First-principles data

TaReS2Te2 (space group Imm2), (110) surface, 15.3 Å film
functional: DFT-r2SCAN
work function φ: 4.75 eV

B3BiAsSb (11-20) surface (space group P3m1, trigonal), 7.3 Å slab
functional: DFT-HSE06
valence band maximum below the vacuum level: 5.01 eV

ordered Sc0.8Al0.2N (010) surface (space group Immm, orthorhombic), 6.7 Å slab
functional: LAK
valence band maximum below the vacuum level: 3.90 eV

BaSeS (space group Cc, monoclinic)
functional: DFT-PBE
mean atomic volume: 32.2 A^3/atom

AlB3P2Sb2 (space group Cmm2, orthorhombic), point defect Se_P, sublattice concentration 1/8
functional: DFT-r2SCAN
substitution energy: 0.93 eV

ordered Al0.25In0.75 (space group Pm-3m, cubic)
functional: DFT-PBEsol
remark: doubtful
DOS near E_F (about ±0.4 eV): 0.480 states/eV per atom

barium metatantalate (BaTa2O6) (space group Pbam, orthorhombic), (100) surface, 6.1 Å slab
functional: DFT-PBE
valence band maximum below the vacuum level: 5.34 eV

GeSi3C3Sn (11-20) surface (space group R3m, rhombohedral), 5.0 Å slab
functional: DFT-PBEsol
γ_surf: 1.31 J/m2

NaSb (001) surface (space group P21/c, monoclinic), 5.6 Å slab
functional: HSE06@PBE
calculated band-gap energy: 1.67 eV
experimental value: bulk NaSb (P21/c): band gap 0.82 eV

gallium antimonide (GaSb) (space group I-4m2, tetragonal), (100) surface, 16.3 Å slab
functional: LDA (VWN)
remark: doubtful: it includes the strain energy of another functional's geometry
γ_surf: 0.52 J/m2

TaWN2 (space group Imm2)
functional: DFT-PBEsol
DOS near E_F (about ±0.2 eV): 0.351 states/eV per atom
⟨v_F⟩: 5.418 10⁵ m/s

Ge2Si3 (space group C2/m), B substituting for Si (next to 4 Ge), 1 in 18
functional: MS2
calculated largest energy gap near the Fermi level: 0.787 eV
calculated HOMO-LUMO energy gap ΔE_HL: 0.000 eV